Calculated properties

According to DFT-HSE06, V_O with 2 added F near the a-Al2O3/a-InGaZnO4 interface (d_int = 0.6 Å (in a-Al2O3, from interface #1)) (remark: one site in one model; a lower structure may be missing; includes a wider rearrangement of the stack; not checked against measurements) has an energy gained by binding 2 separate interstitial F atoms from 4.2 Å into a-Al2O3 (positive if bound), E_F at the top of the a-InGaZnO4 valence band of 1.02 eV, an energy gained by binding 2 separate interstitial F atoms from 4.2 Å into a-Al2O3 (positive if bound), E_F at the middle of the a-InGaZnO4 band gap of 1.02 eV and a binding energy (positive if bound) relative to 2 separate atoms of interstitial F 4.2 Å into the amorphous Al2O3, Fermi level at the CBM of amorphous InGaZnO4 of 1.02 eV.